Formula	Symmetry	System	Theory	Remark	Result
sodium magnesium mercury fluoride Na₂MgHgF₆	R3	ε_[11̄00] = +0.5%, uniaxial	r2SCAN meta-GGA	without LO-TO splitting	highest zone-center phonon 459 cm-1
iron cobalt germanide Fe₂CoGe	P4/mmm	(100) in-plane biaxial strain of +0.5%	PBEsol+DMFT	-	calculated band gap 0.00 eV
Ca₂Ag₃ intermetallic	Immm	at the lattice parameters of Ca₂Pd₃	r2SCAN meta-GGA	-	mean distance to the nearest neighbour 2.749 Å; mean distance from the Ag site to its first shell of neighbours 2.872 Å
Mn₅Sn intermetallic	Cmmm	-	DFT (PBEsol)	-	formation energy 0.05 eV/atom
indium gallium aluminum arsenide InGaAlAs₃	P6₃mc	-	PET-OMat-S (machine-learned potential)	-	elastic constant C44 27.56 GPa; Poisson's ratio (Hill average) 0.263; Vickers hardness (empirical estimate) 4.856 GPa; longitudinal speed of sound in a polycrystal 4.605 km/s; transverse speed of sound in a polycrystal 2.611 km/s; elastic Debye temperature 293.3 K
In₄N₂PAs	I4̄	(001) in-plane biaxial strain of -1.5%	HSE06 hybrid DFT	-	calculated smallest direct gap 0.492 eV; energy relative to the unstrained cell 3.726 meV/atom; mean in-plane stress, positive in tension -1.940 GPa
lutetium gold copper germanide Lu₂AuCuGe₂	P3m1	-	DFT (PBEsol)	doubtful	resistivity from phonons at 300 K (in the basal plane) 30.03 μΩ cm; resistivity from phonons at 300 K (along c) 89.71 μΩ cm; electron-phonon coupling constant λ 0.118; electrons' mean free path at 300 K 19.66 nm
CaMgLa₂ intermetallic	Fm3̄m	-	HSE06 hybrid DFT	-	formation energy -0.01 eV/atom
sodium lithium vanadium oxide NaLi₂V₃O₆	Cm	at the lattice parameters of NaLi₂Nb₃O₆	r2SCAN+rVV10	-	calculated band gap 0.31 eV
rubidium rhenium chloride RbReCl₆	R3̄	-	PET-OMat-S (machine-learned potential)	-	volume 30.2 Å³/atom
LiNbIrGa intermetallic	F4̄3m	-	DFT-LDA	-	volume 13.8 Å³/atom
TiRhPtIn	I-4m2	-	DFT (PBEsol)	-	resistivity times mean free path, ρλ (along c) 18.53 10⁻¹⁶ Ω m²; Poisson's ratio (Hill average) 0.336; longitudinal speed of sound in a polycrystal 4.927 km/s; transverse speed of sound in a polycrystal 2.448 km/s; elastic Debye temperature 327.5 K